{"formula": "zinc- and titanium-codoped wurtzite AlN, with 8.33% and 8.33% of cation sites occupied, respectively", "case": "(0001)-oriented film at +1% biaxial strain, single Al40Zn4Ti4N48 special quasirandom structure", "xc": "r2SCAN+rVV10", "effective coordination number around Al": 4.0, "mean Al bond length [Å]": 1.898, "effective coordination number around Zn": 4.0, "mean Zn bond length [Å]": 2.038, "effective coordination number around Ti": 3.9, "mean Ti bond length [Å]": 1.930}
{"formula": "beryllium- and germanium-codoped wurtzite AlN, with 16.7% and 16.7% of cation sites occupied, respectively", "case": "0 GPa, Al32Be8Ge8N48 quasirandom supercell, single configuration", "xc": "r2SCAN+rVV10", "effective coordination number around Al": 4.0, "mean Al bond length [Å]": 1.880, "effective coordination number around Be": 3.8, "mean Be bond length [Å]": 1.802, "effective coordination number around Ge": 3.9, "mean Ge bond length [Å]": 1.863}
{"formula": "layered hexagonal phase of Al0.75Sc0.25N with a boron cation fraction of 8.33%, constrained to stay flat", "case": "εxx = εyy = -1% referred to the wurtzite phase's (0001) plane, one SQS realization, Al32Sc12B4N48", "xc": "r2SCAN+rVV10", "effective coordination number around Al": 3.5, "mean Al bond length [Å]": 1.842, "effective coordination number around B": 2.9, "mean B bond length [Å]": 1.495, "effective coordination number around Sc": 4.2, "mean Sc bond length [Å]": 2.047}
{"formula": "zinc blende AlN with Nd on 25% of the cation sites", "case": "stress-free, one quasi-random Al36Nd12N48 cell", "xc": "r2SCAN+rVV10", "effective coordination number around Al": 3.9, "mean Al bond length [Å]": 1.921, "effective coordination number around Nd": 4.0, "mean Nd bond length [Å]": 2.302, "effective coordination number around N": 3.3, "mean N bond length [Å]": 1.939}
{"formula": "Y-alloyed layered hexagonal AlN (buckling fixed at zero) with an overall Y cation fraction of 16.7% and layer-by-layer dopant filling of contiguous basal planes", "case": "fully relaxed Al40Y8N48 supercell", "xc": "r2SCAN+rVV10", "effective coordination number around Al": 4.5, "mean Al bond length [Å]": 1.983, "effective coordination number around Y": 4.6, "mean Y bond length [Å]": 2.154, "effective coordination number around N": 4.4, "mean N bond length [Å]": 2.000}
{"formula": "perovskite-type YAlO3", "case": "fully relaxed, space group Pnma", "xc": "r2SCAN+rVV10", "remark": "not checked against measurements", "effective number of nearest neighbors around Al": 6, "maximum Al displacement from the ideal position [Å]": 0.00, "maximum O displacement from the ideal position [Å]": 0.45}
{"formula": "zinc blende AlN doped with 50% Sc on the cation sites", "case": "0 GPa, Al24Sc24N48 quasirandom supercell, single configuration", "xc": "r2SCAN+rVV10", "effective coordination number around Al": 4.0, "mean Al bond length [Å]": 1.920, "effective coordination number around Sc": 4.0, "mean Sc bond length [Å]": 2.081, "effective coordination number around N": 3.8, "mean N bond length [Å]": 1.983}
{"formula": "Lu-doped wurtzite Al0.83Sc0.17N with Lu on 4.17% of cation sites", "case": "0 GPa, Al38Sc8Lu2N48 quasirandom supercell, single configuration", "xc": "r2SCAN+rVV10", "effective coordination number around Al": 4.0, "mean Al bond length [Å]": 1.902, "effective coordination number around Lu": 4.0, "mean Lu bond length [Å]": 2.135, "effective coordination number around Sc": 4.0, "mean Sc bond length [Å]": 2.067}
{"formula": "B-doped rocksalt AlN with 4.17% of the cation sites substituted", "case": "0 GPa, Al46B2N48 quasirandom supercell, single configuration", "xc": "r2SCAN+rVV10", "effective coordination number around Al": 5.9, "mean Al bond length [Å]": 2.014, "effective coordination number around B": 3.0, "mean B bond length [Å]": 1.505, "effective coordination number around N": 5.2, "mean N bond length [Å]": 1.946}
{"formula": "AlN in the flat-layer P6_3/mmc-type hexagonal structure (planarity imposed), with Mg on 16.7% and Ta on 8.33% of cation sites", "case": "0 GPa, Al36Mg8Ta4N48 quasirandom supercell, single configuration", "xc": "r2SCAN+rVV10", "effective coordination number around Al": 4.6, "mean Al bond length [Å]": 1.957, "effective coordination number around Mg": 4.8, "mean Mg bond length [Å]": 2.075, "effective coordination number around Ta": 4.8, "mean Ta bond length [Å]": 2.002}
{"formula": "zinc blende AlN with Sc on 41.7% of the cation sites", "case": "stress-free, one quasi-random Al28Sc20N48 cell", "xc": "r2SCAN+rVV10", "effective coordination number around Al": 4.0, "mean Al bond length [Å]": 1.915, "effective coordination number around Sc": 4.0, "mean Sc bond length [Å]": 2.077, "effective coordination number around N": 3.8, "mean N bond length [Å]": 1.965}
{"formula": "layered hexagonal phase of AlN with a boron cation fraction of 4.17%, constrained to stay flat", "case": "εxx = εyy = +3% referred to the wurtzite phase's (0001) plane, one SQS realization, Al46B2N48", "xc": "r2SCAN+rVV10", "effective coordination number around Al": 4.1, "mean Al bond length [Å]": 1.890, "effective coordination number around B": 3.0, "mean B bond length [Å]": 1.547, "effective coordination number around N": 3.8, "mean N bond length [Å]": 1.853}